r2SCAN+rVV10 predicts that C20H13ClO3 (space group P-1) has a mean electron effective mass of 11.00 electron masses. r²SCAN predicts that As1 Cl1 Cs2 F6 (space group R-3m, no. 166) has a mean electron effective mass of 1.20 electron masses. r2SCAN+rVV10 predicts that ThHTeI (space group R3m) has a mean electron effective mass of 1.20 electron masses. r2SCAN+rVV10 predicts that B1 Se3 Sn1 (space group P1, no. 1) has a mean electron effective mass of 0.69 electron masses. r2SCAN+rVV10 predicts that PbGa2I6 (space group R3) has a mean electron effective mass of 0.98 electron masses. r2SCAN+rVV10 gives Cl4 Hf1 (space group P2/c, no. 13) a mean electron effective mass of 3.30 electron masses. r2SCAN+U gives As1 Mn1 O8 Y2 (space group I-4m2, no. 119) a mean electron effective mass of 11.00 electron masses. r2SCAN+U gives F2 O1 V1 (space group P1, no. 1) a mean electron effective mass of 11.00 electron masses. r2SCAN+rVV10 predicts that Cl4 Mo1 O1 (space group P-1, no. 2) has a mean electron effective mass of 8.00 electron masses. r2SCAN+rVV10 gives Li1 Po1 Tl1 (space group P4/nmm, no. 129) a mean electron effective mass of 0.24 electron masses. HSE predicts that Ba2InIrO6 (space group C2/m) has a mean electron effective mass of 3.00 electron masses. r2SCAN+rVV10 predicts that As1 Cl12 In1 Rb4 (space group P4/mmm, no. 123) has a mean electron effective mass of 1.10 electron masses. r2SCAN+rVV10 gives C12H12Br2MnN4O2 (space group C2/c, no. 15) a mean electron effective mass of 15.00 electron masses. r²SCAN gives Au1 F6 Ra1 (space group P-1, no. 2) a mean electron effective mass of 26.00 electron masses. r²SCAN gives NaTeO2Br (space group P21/m) a mean electron effective mass of 1.10 electron masses. r²SCAN predicts that Cu1 O4 Pt1 Zn1 (space group Imma, no. 74) has a mean electron effective mass of 2.00 electron masses. r²SCAN predicts that Cu1 F6 Na2 Zn1 (space group P21/c, no. 14) has a mean electron effective mass of 9.10 electron masses. r²SCAN gives Tl2CdZnF6 (space group P4/mmm) a mean electron effective mass of 0.53 electron masses. r2SCAN+U predicts that Ac1 Fe2 O6 Y1 (space group Cm, no. 8) has a mean electron effective mass of 11.00 electron masses. r2SCAN+rVV10 predicts that Ca2SbAt (space group R-3m) has a mean electron effective mass of 0.43 electron masses. r2SCAN+rVV10 gives C14H28N2O12Zn (space group P-1, no. 2) a mean electron effective mass of 23.00 electron masses. r²SCAN gives LiCaAlH6 (space group P-31c) a mean electron effective mass of 0.54 electron masses. r²SCAN gives Bi1 F5 Tl2 (space group Immm, no. 71) a mean electron effective mass of 0.77 electron masses. r2SCAN+rVV10 gives LiCa2InCl6 (space group R3) a mean electron effective mass of 1.10 electron masses. r²SCAN predicts that Ga1 In1 S3 Se1 Zn1 (space group P1, no. 1) has a mean electron effective mass of 0.23 electron masses. r2SCAN+rVV10 predicts that Rb1 S4 Tl1 Y2 (space group P-6m2, no. 187) has a mean electron effective mass of 0.88 electron masses. r2SCAN+U+rVV10 predicts that Br12 Cs4 Ge3 Mn1 (space group Im-3m, no. 229) has a mean electron effective mass of 0.27 electron masses. r²SCAN gives Li1 O3 Rb1 Ti1 (space group Cmcm, no. 63) a mean electron effective mass of 2.10 electron masses. r2SCAN+rVV10 predicts that C10H12N4O (space group P2/c, no. 13) has a mean electron effective mass of 2.30 electron masses. r²SCAN gives Hf1 Li4 O6 Ru1 (space group C2, no. 5) a mean electron effective mass of 4.00 electron masses. r2SCAN+U gives Cl2 Cr1 (space group P21/c, no. 14) a mean electron effective mass of 2.90 electron masses. r2SCAN+rVV10 predicts that Br2 I1 Pb1 Rb1 (space group P4/mbm, no. 127) has a mean electron effective mass of 0.20 electron masses.